Compound & Space group & System & Method & Remark & Calculated band gap [eV] & measured \\
\hline
Rb2ZrCl2Br4 & C2/m & - & DD-RSH-CAM & - & 5.68 & - \\
TaIrCoAl & R3m & - & PBEsol+DMFT & - & 0.00 & - \\
CaLa2GeN & P4/mmm & lattice fixed to that of CaLa2SnN & hybrid DFT (HSE06) & - & 0.00 & - \\
AgZnSn & P63mc & - & hybrid DFT (HSE06) & - & 0.00 & - \\
Cu2SiO4 & I-42d & - & HSE03 & doubtful & 2.20 & - \\
Ba2EuCaMg2 & I4/mmm & - & hybrid DFT (HSE06) & not the ground state & 0.00 & - \\
Zr2VFe3 & R-3m & - & r2SCAN+rVV10 & doubtful & 0.00 & - \\
Al3GaO4 & P1 & -1.2% uniaxial strain along [001] & evGW@r2SCAN & - & 4.90 & - \\
RaPbSO6 & P312 & - & hybrid DFT (HSE06) & - & 2.99 & - \\
Au2Br3Cl & Pm & - & HISS & doubtful: the run may have ended in a false, metastable or unconverged electronic or spin state & 0.00 & - \\
GaBP2 & P-4m2 & at 4 GPa & MGGAC & - & 1.16 & - \\
CrCo2In & Fm-3m & - & PBEsol+SOC & - & 0.00 & - \\
TaZr2 & Cmmm & - & v2-sregTM & - & 0.00 & - \\
BiSeO & I4/mmm & - & PBEsol+D3 & - & 0.30 & - \\
GaVO4 & Cmcm & - & PBEsol+DMFT & - & 3.82 & - \\
Y4AgAl3 & I4/mmm & - & DFT (PBEsol) & - & 0.00 & - \\
In7P2Sb5 & R3m & - & WC & - & 0.00 & - \\
V3Al & P4/mmm & ε_biax = -2.4% in the (100) plane, all other strains zero & DFT-LDA & - & 0.00 & unstrained V3Al (A15, Pm-3n): band gap 0 eV (a metal, no gap) \\
TlInCd2F4Cl2 & I4mm & at 2 GPa & hybrid DFT (HSE06) & - & 2.50 & - \\
Sc2GaAl & Fm-3m & - & WC & - & 0.00 & - \\
SrOBr & C2/m & at 3 GPa & rVV10 & - & 2.25 & - \\
B2 TiCu & - & lattice fixed to that of TiRu & TPSS & - & 0.00 & - \\
Cs3AgBr4 & Pm-3m & - & B1WC & - & 2.68 & - \\
InGa2AlN2As2 & Pm & at 6 GPa & DFT (PBEsol) & - & 0.00 & - \\